{"formula": "reaction Si2H6* → 2 SiH3* on Si-terminated tetragonal WSi2(112) precovered with 4.0 N(CH3)2 per nm²", "case": "1.24 nm² cell", "xc": "RPBE//rev-vdW-DF2", "remark": "DFT didn't follow the whole path", "reverse barrier referenced to the products adsorbed separately [eV]": 1.92, "ETS − E(gas-phase reactant) [eV]": 2.56, "coverage-induced shift of the transition-state energy from its clean-surface value, both relative to the gas phase [eV]": 1.62}
{"formula": "CH₃OH* → CH₂OH* + H* on Mo(321) precovered with 9.0 CO/nm²", "case": "1.11 nm² cell", "xc": "RPBE//rev-vdW-DF2", "remark": "the layer rearranges into a higher form than its reference, and a lower one may exist; the layer has a lower arrangement that the search missed; the search may have missed a lower arrangement of the layer", "reverse barrier referenced to the products adsorbed separately [eV]": 1.19}
{"formula": "elementary step *CH₃CH₂OH → *CH₃CHOH + *H on Ir(111) in the presence of 1.9 adsorbed MeCp per nm²", "case": "1.61 nm² cell", "xc": "RPBE//rev-vdW-DF2", "reverse barrier referenced to the products adsorbed separately [eV]": 0.64}
{"formula": "elementary step SiH₃CH₃* → CH₃* + SiH₃* over the Co/Si termination of CoSi(100) after deposition of 20.5 Co atoms per nm²", "case": "1.17 nm² cell", "xc": "optB88-vdW//rev-vdW-DF2", "remark": "the same calculation in rev-vdW-DF2 missed its lab check on clean surfaces' barriers; an adsorbed state may be short-lived; the path may rise further; only an estimate, as no saddle converged; further bonds break past the saddle", "reverse barrier referenced to the products adsorbed separately [eV]": 0.63}
{"formula": "the reaction NiCl2* + H* → NiCl* + HCl* on Ni-terminated δ-Ni2Si(100) (axes b < a < c) precovered with 11.5 H per nm²", "case": "1.05 nm² cell", "xc": "RPBE//rev-vdW-DF2", "remark": "an adsorbed state may be short-lived; the layer rearranges into a higher form than its reference, and a lower one may exist; the path's real top is probably higher; only an estimate, as no saddle converged", "reverse barrier referenced to the products adsorbed separately [eV]": 0.78}
{"formula": "the reaction SiH4* → SiH3* + H* on Ru/Si-terminated CsCl-type RuSi(110) precovered with 6.2 CO per nm²", "case": "0.97 nm² cell", "xc": "rev-vdW-DF2", "remark": "this method missed its lab check on clean surfaces' barriers", "reverse barrier referenced to the products adsorbed separately [eV]": 0.92, "ETS − E(gas-phase reactant) [eV]": -0.31, "coverage-induced shift of the transition-state energy from its clean-surface value, both relative to the gas phase [eV]": 0.90}